{"formula": "1,3-dimethylimidazol-2-ylidene adsorbed on amorphous HfO2 with 6.7 OH per nm²", "case": "molecular adsorbate, areal density 0.84 nm⁻²", "xc": "rev-vdW-DF2//r²SCAN+rVV10", "remark": "not checked against measurements; one small patch, and a learned potential made the glass", "E_ads (negative for stable adsorption) [eV]": -1.50}
{"formula": "an N dangling bond (backed by two Si) with added H near the interface of SiO2 on Si3N4", "case": "3.7 Å into the amorphous Si3N4 from interface 2", "xc": "HSE06", "remark": "one site in one model; shallow levels aren't counted; a lower structure may be missing", "most stable charge state over the full EF range of the a-Si3N4 bandgap [e]": 0.00}
{"formula": "Si(100)-(2×1):H (one H on each dimer atom) with 1.7 H per nm² replaced by Cl", "case": "reaction H(surface) + 1/2 Cl2(g) → Cl(surface) + 1/2 H2(g), lateral cell area of 1.18 nm²", "xc": "rev-vdW-DF2//r²SCAN+rVV10", "remark": "r2SCAN+rVV10 missed its lab check on metals", "mean differential reaction energy over the range from zero to this coverage [eV]": -1.71}
{"formula": "the reaction NH3* → NH2* + H* on Ir(111) precovered with 3.1 acac per nm²", "case": "1.61 nm² cell, acac: acetylacetonate", "xc": "rev-vdW-DF2", "remark": "the layer has a lower arrangement that the search missed; the layer rearranges into a lower form than its reference; the search may have missed a lower arrangement of the layer", "length of the breaking N-H bond in the transition state [Å]": 1.58, "magnitude of the TS imaginary frequency with the slab atoms held fixed [1/cm]": 985, "net charge on the adsorbate at the saddle point (Bader partitioning) [e]": -0.10, "ZPE correction to the forward barrier [eV]": -0.25}
{"formula": "gaseous SiF2(NHMe)", "case": "name: difluoro(methylamido)silicon", "xc": "PBE0-D3(BJ)//ωB97X-D3(BJ)", "remark": "not checked against measurements", "VIE [eV]": 8.59, "AIE [eV]": 7.38, "vertical first electron affinity [eV]": 0.75, "electron affinity (adiabatic) [eV]": 1.58, "vertical detachment energy of the anion [eV]": 2.42}
{"formula": "a-Al2O3 with OH coverage of 7.2 nm⁻²", "case": "surface Al atom (bonded to 4 O, and to F of the adsorbate; 1.5 Å below the adsorbate-free surface's top heavy atom) beside reacted SF4 (split into F2OS (with O from the slab, with no bond to the surface), HF (with H from the slab, with no bond to the surface) and F (on Al)), areal coverage of 0.90 per square nanometer", "xc": "PBEsol ΔSCF on r²SCAN+rVV10 geometries", "remark": "its lab check passed, but had no case like this; one small patch, and a learned potential made the glass; the surface is metastable, as it has a lower form; its calibration, in a metal, may not carry over; other products may be lower", "Al 2p3/2 core-level binding energy (CLBE, from the surface's pre-adsorption vacuum level, aligned to one measured peak) [eV]": 79.55}
{"formula": "bare (110) face of molybdenum", "case": "bis(tert-butylimido)bis(dimethylamido)molybdenum adsorbed on a full inhibitor layer of trimethoxy(propyl)silane (bound by Si(nPr)(OMe)3 → SiC5H13O2* + CH2O* + ½ H2; 2.0 per nm²), less one molecule per cell,, lateral cell area: 1.54 nm²", "xc": "optB88-vdW//r²SCAN+rVV10", "remark": "not checked against measurements; it binds more strongly between the inhibitors", "molecular adsorption energy, E(surface + molecule) − E(surface) − E(molecule) [eV]": -1.45}
{"formula": "pristine (110) surface of NiAl", "case": "tetrakis(dimethylamido)hafnium adsorbed, lateral cell area: 0.92 nm²", "xc": "transition-state theory on optB88-vdW//r²SCAN+rVV10", "remark": "not checked against measurements; crowded by its periodic images", "Arrhenius E_des for intact molecular desorption at 250 °C [eV]": 2.23, "log10 k_des (k_des in s⁻¹) for desorption of the intact molecule at 150 °C": -3.1, "log10 k_des (k_des in s⁻¹) for desorption of the intact molecule at 250 °C": 2.0, "log10 k_des (k_des in s⁻¹) for desorption of the intact molecule at 350 °C": 5.4, "log10 k_des (k_des in s⁻¹) for desorption of the intact molecule at 450 °C": 7.9}
{"formula": "TaC", "sg": "No. 225", "case": "randomly placed Ti atoms on Ta sites, 12.0 defects per 100 lattice sites, i.e. 24% of the Ta sublattice, static lattice, directionally averaged", "xc": "PBEsol + Kubo-Greenwood", "remark": "not checked against measurements", "ρ0 [μΩ cm]": 3.8, "concentration-normalised residual resistivity of the defects [μΩ cm per % of sites]": 0.32}
{"formula": "Ga(OH)2(H2O)-OZn(OH)(H2O)2 + HF reaction in water (Ga-O cleavage, cluster model of In, Ga, Zn or Sn oxide, e.g. IGZO, ITO)", "case": "3 additional explicit water molecules, 1 M etchant, pathway in which the metal first binds the incoming group", "xc": "ωB97M-V/C-PCM//B3LYP-D4", "remark": "this method missed its lab check; the metal has fewer neighbors than in many solids, so may react far more easily than its film; the metal may hold too few waters; ωB97M-V's barriers on metals are below measured ones; forms with a further bridge, which can be much lower, were left out", "effective activation Gibbs energy at 25 °C (maximum rise above the lowest preceding minimum, reactants included) [kJ mol⁻¹]": 24.9, "log10(k_Eyring/s⁻¹) per bond at 25 °C with 1 mol/L etchant": 8.4}
{"formula": "gas-phase reaction SiHClI2⁻ → SiHI2 + Cl⁻", "xc": "ωB97M-V//ωB97X-D3(BJ)", "remark": "not checked against measurements", "energy of dissociation at 0 K [eV]": 2.23}
{"formula": "CH2NC(CH3)NC* + O* -> CHNC(CH3)NC* + OH* on Ru (0001)", "xc": "optB88-vdW//rev-vdW-DF2", "remark": "the same calculation in rev-vdW-DF2 missed its lab check", "activation barrier with respect to the separately adsorbed reactants [eV]": 1.34}
{"formula": "Cu2O(100) model of the Cu native oxide, with 5.6 bridging OH sites per nm²", "case": "reaction C4H9S* + H2 → BuSH + H* at a full inhibitor layer of butanethiol (bound by BuSH + OH* → C4H9S* + H2O; 5.6 per nm²), lateral cell area: 1.43 nm²", "xc": "HSE06-D3(BJ)//r²SCAN+rVV10", "remark": "r2SCAN+rVV10 missed its lab check on layers' densities and losses", "E(adsorbed products) − E(separated reactants) [eV]": 1.29, "ΔEr for non-interacting reactants going to non-interacting products [eV]": 1.57, "desorption energy of the gaseous by-product [eV]": 0.28}
{"formula": "pristine (100) surface of TiN", "case": "reaction Ru(EtCp)(dmpd) → C14H19Ru* + H* (by C-H scission, on the surface's metal atoms; Ru(EtCp)(dmpd) = (2,4-dimethylpentadienyl)(ethylcyclopentadienyl)ruthenium), lateral cell area: 1.16 nm²", "xc": "r²SCAN+rVV10", "remark": "this method missed its lab check on barriers; its electronic state is in doubt", "energy barrier with respect to the adsorbed state [eV]": 1.66, "ETS relative to the separated reactants [eV]": 0.48}
{"formula": "dissociation of adsorbed SiH3 into SiH2* and H* on Si-terminated Mo3Si(110)", "xc": "rev-vdW-DF2", "remark": "not checked against measurements", "surface reaction energy ΔE, each adsorbate in its own cell [eV]": 0.09}
{"formula": "gaseous Zn(acac)2(py)", "case": "acac: acetylacetonato, py: pyridine", "xc": "PBE0-D3(BJ)", "shortest Zn-O bond in the coordination sphere of the central atom [Å]": 1.979, "longest Zn–O distance from central atom to ligand [Å]": 2.060, "R(Zn-N), central atom-ligand [Å]": 2.110, "partial charge on the central Zn from IAO population analysis [e]": 1.52, "atoms-in-molecules (AIM) charge of the central Zn atom [e]": 1.39}
{"formula": "gas-phase dissociation GaMe2(OCH2CF3) → GaMe2 + OCH2CF3", "xc": "r²SCAN-D4//ωB97X-D3(BJ)", "remark": "not checked against measurements", "energy required to break the bond at T = 0 K [eV]": 4.10}
{"formula": "wet-etch step in which OH⁻(aq) breaks the Ge-Ge bond of Ge(SiH3)2(OH)-GeH3 (cluster model of SiGe)", "case": "associative attack at 1 molar etchant, with 3 more water molecules included explicitly", "xc": "LC-ωPBE-D3(BJ)/SMD//B3LYP-D4", "remark": "this method missed its lab check; the change with temperature is unreliable; ωB97M-V's barriers for Ge and SiGe are far above those from measured etch rates", "log10(k_Eyring/s⁻¹) per bond at 80 °C with 1 mol/L etchant": -5.0}
{"formula": "amorphous indium zinc oxide with an atomic In:Zn ratio of 1:1", "case": "In atom (bonded to 5 O; 3.80 Å from the defect) at an O vacancy (charge +2; the missing O was bonded to 1 In and 3 Zn; nearest metals Zn at 2.3 Å, Zn at 2.3 Å, Zn at 2.5 Å, In at 2.5 Å and Zn at 3.0 Å)", "xc": "r2SCAN", "remark": "not checked against measurements; a learned potential made the glass; without the cell's charged background, about 0.2 eV higher per unit of positive charge; with the core hole its sign may differ", "In 1s binding energy shift without final-state effects, relative to the In average in the defect-free film [eV]": -0.02, "initial-state In 1s core-level binding energy shift relative to the same atom in the defect-free structure [eV]": 0.32}
{"formula": "amorphous Si3N4 with 4.3 NH2 and 4.3 NH per nm²", "case": "reaction [C5H7O2]* + Hf(OiPr)4 → OiPr* + [C5H7O2]Hf(OiPr)3 (Hf(OiPr)4 = tetraisopropoxohafnium) at a full inhibitor layer of acetylacetone (enol) (bound by Hacac + NH2* → C5H7O2* + NH3; 3.4 per nm²), 1.16 nm² cell, gas at 10 Pa", "xc": "transition-state theory on rev-vdW-DF2//r²SCAN+rVV10", "remark": "not checked against measurements; crowded by its periodic images; from a constrained structure, not a true saddle; its edge-sharing tetrahedra may be unusually reactive; one patch of a glass that a learned potential made; the slab has a lower form; with estimated vibrations", "log k (base 10, k in s⁻¹) for the surface reaction from the adsorbed state at 250 °C": -42.4}
{"formula": "capture of a free electron by vapor-phase SiF3(OH) with dissociation to SiF3⁻ + OH", "xc": "ωB97M-V//ωB97X-D3(BJ)", "remark": "not checked against measurements", "thermochemical onset at 0 K [eV]": 3.42}
{"formula": "antipolar orthorhombic Pbca Hf0.5Zr0.5O2 with a cerium cation fraction of 18.8%", "case": "zero stress, one Hf13Zr13Ce6O64 special quasirandom structure (SQS)", "xc": "PBEsol", "remark": "not checked against measurements", "relative energy (polar Pca2_1 phase = 0) [meV per formula unit]": -1.3}
{"formula": "monoclinic HfO2(010) slab contacted on both sides by TiN(001)", "case": "interstitial O (2.1 Å into the monoclinic HfO2(010) from the electrode's outer plane; nearest its centre are O at 0.0 Å, Hf at 2.0 Å and Ti at 2.1 Å) in a stack", "xc": "PBEsol on r²SCAN geometries", "remark": "atoms' shifts narrowly missed their lab check; one small model of the interface; the stack has a lower, rebuilt form; includes a wider rearrangement of the stack; atoms move off their sites", "defect-induced initial-state O 1s CLS of a single atom at 3.3 Å from the centre of the defect [eV]": -0.13, "defect-induced initial-state O 1s CLS of a single atom at 3.4 Å from the centre of the defect [eV]": 0.40, "defect-induced initial-state Ti 2p CLS of a single atom at 3.5 Å from the centre of the defect [eV]": 0.13, "defect-induced initial-state Ti 2p CLS of a single atom at 3.6 Å from the centre of the defect [eV]": 0.06}
{"formula": "O atom in an interstitial site at the Σ5 (310) symmetric tilt grain boundary with tilt axis [001] in L12 Al3Sc", "case": "1.06 nm² per solute atom", "xc": "PBEsol", "remark": "not checked against measurements", "Rice-Wang strengthening energy per solute atom (positive = strengthening, negative = embrittling), solute left at its as-cleaved site [eV]": -0.65}
{"formula": "the second transition state in the aqueous cleavage of the Si-N bond of Si(NHSiH3)2(OH)-NHSiH3 (a cluster model of silicon nitride) by water (helped by ethylenediamine)", "case": "3 further explicit waters, etchant at 1 mol/L, associative path; at this point: H transfer", "xc": "B3LYP-D4/C-PCM", "length of the Si–N bond to the leaving group [Å]": 1.744, "absolute value of the imaginary frequency [1/cm]": 318}
{"formula": "the gas-phase dissociative electron attachment e⁻ + GeEtCl2 → GeCl2 + C2H5⁻", "xc": "ωB97M-V//ωB97X-D3(BJ)", "remark": "not checked against measurements", "thermochemical onset at 0 K [eV]": 1.36}
{"formula": "InGaZnO4", "sg": "P2/m", "case": "Ga on Zn's site, Ga and Zn ordered in rows, charge +1, atom: Zn with 5 O at 1.95 to 2.42 Å, 3.3 Å from the defect", "xc": "r2SCAN", "Zn Bader charge q (ground state) [e]": 1.32, "shift in the QTAIM atomic charge of Zn from its value in the defect-free crystal [e]": -0.01}
{"formula": "α-quartz SiO2", "case": "H at an interstitial site adjacent to a vacancy on the Si sublattice (H(i)–V(Si)), charge -1, atom: O with 1 Si at 1.56 Å, 1.4 Å from the defect", "xc": "PBEsol ΔSCF on r²SCAN geometries", "remark": "such values missed their lab check", "O 1s binding energy shift with respect to the pristine bulk [eV]": -3.76}
{"formula": "α-Al", "case": "substitutional Ga (GaAl)", "xc": "RPBE", "remark": "the same calculation in PBEsol missed its lab check", "V_rel [Å³]": 1.7, "strain derivative of the formation energy under tensile biaxial strain in the (111) plane [meV/%]": -9, "strain derivative of the defect formation energy under uniaxial tension along [100] [meV/%]": -2}
{"formula": "D022 HfGa3", "sg": "I4/mmm", "xc": "RPBE + Boltzmann transport", "remark": "the same calculation in r2SCAN missed its lab check", "electron-phonon resistivity at 373 K along [100] [μΩ cm]": 15.8, "electron-phonon resistivity at 373 K along [001] [μΩ cm]": 17.8, "directionally averaged electron-phonon resistivity at 373 K [μΩ cm]": 16.4}
{"formula": "aqueous [Ru(C2H8N2)(OH)(H2O)3]²⁺", "case": "octahedral, doublet, ligand bound by 2 amine N; ligand, in any protonation state: ethylenediamine", "xc": "ωB97M-V/SMD//B3LYP-D4 with 12 explicit outer waters", "combined IAO charge of all outer-sphere H2O molecules [e]": 0.40}
{"formula": "amorphous multicomponent oxide with In, Ga and Zn cations in a mole ratio of 1:1:2", "case": "O atom (bonded to 1 Ga and 2 Zn; 3.83 Å from the defect) at an O vacancy (charge +2; the missing O was bonded to 1 In, 1 Ga and 2 Zn; nearest metals Zn at 2.4 Å, Zn at 2.4 Å, Ga at 2.6 Å, Zn at 3.3 Å and Ga at 3.4 Å)", "xc": "r2SCAN", "remark": "such values missed their lab check; a learned potential made the glass; includes a lasting rearrangement of the glass", "¹⁷O quadrupole coupling C_Q (eQV_zz/h) [MHz]": 4.93, "quadrupole asymmetry parameter η": 0.61}